Simulation summary

r2SCAN-D4//ωB97X-D3(BJ) predicts that the vapor-phase exchange reaction of RhCl₃ with SiH₃N(CH₃)₂ yielding Rh(N(CH₃)₂)Cl₂ and SiH₃Cl (remark: not checked against measurements; a ground state's spin is unsure) has a ΔH_rxn at 298 K of -105.9 kJ mol⁻¹.

r2SCAN-D4//PBE0-D3(BJ) predicts that the gas-phase reaction cyclo[CH2CH2CHCHCHCHCHCH] → cyclo[CCHCH2CHCHCHCHCH] + H2 (remark: not checked against measurements; a species has a lower, rearranged form) has an enthalpy of reaction at 298 K of 107.7 kJ mol⁻¹.